DFT results

PET-MAD-S 1.6 (machine-learned potential) run on Rb4SeTe (R-3m), (11-20)-oriented surface, 8.7 Å thin film finished: surface energy γ = 0.2 J m-2
PET-MAD-S 1.6 (machine-learned potential) run on SnSe3 (P21/m), (100) surface, 11.1 Å film finished: surface energy γ = 0.1 J m-2
DFT-r2SCAN run on WB2 (R-3m), (11-20)-oriented surface, 7.5 Å thin film finished: surface energy γ = 3.1 J m-2
DFT-HSE06 run on Co3NbTi2 (Imma), (001)-oriented surface, 17.6 Å thin film (remark: doubtful: it includes the strain energy of another functional's geometry) finished: surface energy γ = 2.7 J m-2
PET-OMat-S (machine-learned potential) run on HgTi (P4/mmm), (110)-oriented surface, 12.7 Å thin film finished: surface energy γ = 1.1 J m-2
HISS run on ZnPtBa (P-6m2), (11-20)-oriented surface, 8.8 Å thin film (remark: doubtful: it includes the strain energy of another functional's geometry) finished: surface energy γ = 0.7 J m-2
DFT-r2SCAN run on SnInCu2 (Pmmn), (001)-oriented surface, 21.3 Å thin film finished: surface energy γ = 0.9 J m-2
MACE-MPA-0 (machine-learned potential) run on VNbN2 (Imm2), (100)-oriented surface, 5.7 Å thin film finished: surface energy γ = 1.8 J m-2
r2SCAN+SOC run on Y2ScAu2 (P4/mbm), (100) surface, 11.9 Å film (remark: doubtful: it includes the strain energy of another functional's geometry) finished: surface energy γ = 1.4 J m-2
DFT-r2SCAN run on Co2MgB2 (I4/mmm), (100)-oriented surface, 3.4 Å thin film finished: surface energy γ = 2.5 J m-2
DFT-HSE06 run on Au3BaGe (I4mm), (100)-oriented surface, 4.7 Å thin film (remark: doubtful: it includes the strain energy of another functional's geometry) finished: surface energy γ = 0.6 J m-2
r2SCAN+SOC run on AlZn2PtY4 (R-3m), (11-20)-oriented surface, 9.9 Å thin film (remark: doubtful: it includes the strain energy of another functional's geometry) finished: surface energy γ = 1.1 J m-2
DFT-r2SCAN run on Pd3NbMg2 (P4/mmm), (101)-oriented surface, 11.3 Å thin film finished: surface energy γ = 1.7 J m-2
DFT-r2SCAN run on Au4Ag4Sn (I4/mmm), (110) surface, 18.9 Å film finished: surface energy γ = 1.1 J m-2
DFT-r2SCAN run on BiYO3 (R-3), (0001)-oriented surface, 4.9 Å thin film finished: surface energy γ = 1.5 J m-2
PET-OMat-S (machine-learned potential) run on SnZrScC (P63mc), (10-10)-oriented surface, 11.6 Å thin film finished: surface energy γ = 1.7 J m-2